compound, space group, system, method, remark, result, experiment
ilmenite-type LiTaO3, "R-3, #148", -, HSE06@PBE, -, calculated smallest direct gap 6.297 eV, LiTaO3 (R3c): smallest direct gap 4.9 eV (298 K)
ordered ZnS0.5Se0.25Te0.25, "P3m1, #156", -, PBE+D3, doubtful: it includes the strain energy of another functional's geometry, E_form -0.66 eV per atom, -
Hf1 S8 Sn1 Zr2, "C2/m, #12", "+3% equibiaxial strain in (001), other strain components zero", DFT (PBE), -, calculated E_gap 0.00 eV, -
ordered Ga0.75Al0.25P0.25As0.75, "Amm2, #38", -, DFT-LDA, -, average volume per atom 21.6 Å^3/atom, -